formula; symmetry; method; result
YPdAs; P63mc; HSE06 hybrid DFT; calculated band gap 0.00 eV
InNp2F8; C2/m; r2SCAN+U; "electrons per atom (filled shells, In 5s) 1.9; band centre from the valence band top (filled shells, In 5s) -2.26 eV; electrons per atom (filled shells, In 5p) 0.3; band centre from the valence band top (filled shells, In 5p) -5.74 eV; electrons per atom (filled shells, Np 6d) 1.0; band centre from the valence band top (filled shells, Np 6d) -6.39 eV"
Ta4GeSiC2; P-6m2; r2SCAN meta-GGA; "electrons per atom (filled shells, Ta 5d) 4.0; band centre from the Fermi level (filled shells, Ta 5d) -3.79 eV; electrons per atom (filled shells, Ge 4s) 1.4; band centre from the Fermi level (filled shells, Ge 4s) -9.36 eV; electrons per atom (filled shells, Ge 4p) 2.9; band centre from the Fermi level (filled shells, Ge 4p) -3.63 eV"
Sr4Ag2O; I4/mmm; r2SCAN meta-GGA; "interband ε2 (0.5 eV) 32; interband ε2 (0.75 eV) 23; interband ε2 (1 eV) 23; interband ε2 (1.25 eV) 25; interband ε2 (1.5 eV) 10; interband ε2 (2 eV) 4.8"
monoclinic wolframite-type CuWO4; P2/c; r2SCAN meta-GGA; "electron density of states mass 8.2 m_e; effective density of conduction states at 300 K 5.8e+20 per cm³; distance to the next conduction band of its spin 0.00 eV; hole mass 2.8 m_e; hole density of states mass 6.8 m_e; effective density of valence states at 300 K 4.5e+20 per cm³"
FeCo3Pt4; Pmma; r2SCAN meta-GGA; "mean Bader charge (Fe) 0.86 e; mean Bader charge (Co) 0.55 e; mean Bader charge (Pt) -0.63 e"
GdIrSi; Pnma; r2SCAN meta-GGA; "electrons per atom (filled shells, Gd 5d) 2.3; band centre from the Fermi level (filled shells, Gd 5d) -2.91 eV; electrons per atom (filled shells, Gd 4f) 7.1; band centre from the Fermi level (filled shells, Gd 4f) -4.92 eV; electrons per atom (filled shells, Ir 5d) 8.0; band centre from the Fermi level (filled shells, Ir 5d) -3.23 eV"
ScGe; I41/amd; r2SCAN meta-GGA; "mean Bader basin volume (Sc) 11.9 Å³; mean Bader basin volume (Ge) 26.2 Å³"